Simulation summary

Zn2Ru5Te12 (space group Pmn21) (gap: HSE06, wavelength: 365, period: 100, width: 30, height: 150) was studied in Meep, on r2SCAN+rVV10 with the gap of HSE06, where its wire-grid extinction ratio at 365 nm equals 56.2 dB and its wire-grid transmittance at 365 nm equals 57 %. LiInSi (space group F-43m) was studied in Meep, on r2SCAN with the gap of HSE06, where its wire-grid extinction ratio at 365 nm equals 51.3 dB and its wire-grid transmittance at 365 nm equals 55 %. ε-tantalum mononitride (space group P-62m, hexagonal) was studied in Meep, on r2SCAN, where its wire-grid extinction ratio at 365 nm equals 39.5 dB and its wire-grid transmittance at 365 nm equals 62 %. Within Meep, on r2SCAN, ErZr3Ru4 (space group Im-3m, cubic) is found to have a wire-grid extinction ratio at 365 nm of 46.0 dB and a wire-grid transmittance at 365 nm of 61 %. Within Meep, on r2SCAN with the gap of HSE06, Ca5Ga2Sb6 (space group Pbam, orthorhombic) is found to have a wire-grid extinction ratio at 365 nm of 44.7 dB and a wire-grid transmittance at 365 nm of 61 %. ThNb3O6 (space group P6_322, hexagonal) was studied in Meep, on r2SCAN, where its wire-grid extinction ratio at 365 nm equals 26.8 dB and its wire-grid transmittance at 365 nm equals 66 %. Within Meep, on r2SCAN with the gap of HSE06, Ca3Mg2Al4Si4P2 (space group C2/m, monoclinic) (remark: a lower bound) is found to have a wire-grid extinction ratio at 365 nm of 67.6 dB. Hf2Os3IrZn2 (space group Pn-3m, cubic) was studied in Meep, on r2SCAN, where its wire-grid extinction ratio at 365 nm equals 44.3 dB and its wire-grid transmittance at 365 nm equals 61 %.